Simulation summary

[DFT (PBEsol)] Al4CuRu in P4/mmm, #123, neutral copper antisite on the ruthenium site (CuRu), 24-site supercell, all Δμ = 0 relative to the elemental phases: formation enthalpy = 1.48 eV
[DFT (PBEsol)] Al2Ru in I4/mmm, #139, neutral aluminum antisite on the ruthenium site (AlRu), (001) biaxial strain ε = -0.5%, 27-atom cell, Ru-rich limit: formation enthalpy = 3.54 eV